Calculated properties

HISS+SOC predicts that Ge1 P1 Ru2 Sr1 in #107 has a N(E) within ~0.2 eV of EF of 0.317 states/eV per atom. DFT-r2SCAN gives HfPt in P21/m a N(E) within ~0.2 eV of EF of 0.436 states/eV per atom, a mean magnitude of the group velocity on the Fermi surface of 4.319 10⁵ m/s, a direction-averaged ωp of 4.072 eV and a direction-averaged resistivity scaling figure of merit (ρ0λ) of 17.19 10⁻¹⁶ Ω m². N12 predicts that PtNiSi in P3m1 (+3.6% uniaxial strain along [1-100], other dimensions held) has a N(E) within ~0.2 eV of EF of 0.447 states/eV per atom, a strain energy of 14.38 meV per atom and a uniaxial stress (tension positive) of 9.568 GPa. GAM predicts that TiPd in P4/nmm (remark: doubtful: it relaxed to a cell whose proportions differ from the given one's by over 8%) has a N(E) within ~0.2 eV of EF of 0.976 states/eV per atom and a mean magnitude of the group velocity on the Fermi surface of 2.215 10⁵ m/s. DFT-PBEsol predicts that Hf1 Rh2 Zn1 in #123 has a N(E) within ~0.2 eV of EF of 0.147 states/eV per atom, a GH of 86.48 GPa, a modulus of elasticity (Hill average) of 227.2 GPa, an elastic constant C11 of 289.2 GPa, an elastic constant C12 of 138.2 GPa and an elastic constant C13 of 172.7 GPa. DFT-r2SCAN gives Nb2 Ru1 Ti2 in #139 a N(E) within ~0.2 eV of EF of 1.010 states/eV per atom. DFT-HSE06 gives Li1 S1 Te2 in #8 a N(E) within ~0.2 eV of EF of 0.251 states/eV per atom and a mean magnitude of the group velocity on the Fermi surface of 4.653 10⁵ m/s. DFT-r2SCAN predicts that Co1 Ni7 in #225 (at the lattice parameters of CoIr7) has a N(E) within ~0.2 eV of EF of 0.839 states/eV per atom, a degree of spin polarisation around EF of -58.29 % and a maximum site-projected spin moment of 2.074 Bohr magnetons. WC gives Cu2GeS2Se in Imm2 (-1% biaxial strain in the (001) plane) a N(E) within ~0.2 eV of EF of 0.057 states/eV per atom. HSEsol gives Ga1 In3 N1 Sb3 in #6 a N(E) within ~0.2 eV of EF of 0.211 states/eV per atom. r²SCAN-L gives PtRhCuAl3 in Pmm2 a N(E) within ~0.2 eV of EF of 0.444 states/eV per atom. DFT-PBEsol predicts that Al2 Au5 Zn1 in #65 has a N(E) within ~0.2 eV of EF of 0.202 states/eV per atom. DFT-PBEsol predicts that CaAuGe in P63/mmc has a N(E) within ~0.2 eV of EF of 0.516 states/eV per atom, a direction-averaged ωp of 5.237 eV, a free-carrier plasma energy in the ab plane of 4.472 eV, an ωp ∥ c of 6.503 eV, a direction-averaged resistivity scaling figure of merit (ρ0λ) of 12.42 10⁻¹⁶ Ω m² and a resistivity–mean free path product in the basal plane of 16.64 10⁻¹⁶ Ω m². DFT-r2SCAN gives Mn2AlSi in P4/mmm a N(E) within ~0.2 eV of EF of 0.711 states/eV per atom, a mean magnitude of the group velocity on the Fermi surface of 2.994 10⁵ m/s, a degree of spin polarisation around EF of -81.88 % and an elastic constant C44 of 67.70 GPa. HISS+SOC gives Ir1 Pt1 in #166 a N(E) within ~0.2 eV of EF of 0.933 states/eV per atom and a mean magnitude of the group velocity on the Fermi surface of 5.496 10⁵ m/s. MS-PBEl gives Co1 Mn2 Sn1 in #216 (under biaxial strain of +2% in the (111) plane) a N(E) within ~0.2 eV of EF of 0.492 states/eV per atom, a mean magnitude of the group velocity on the Fermi surface of 4.067 10⁵ m/s, a strain energy of 6.576 meV per atom and a mean biaxial stress (tension positive) of 4.508 GPa.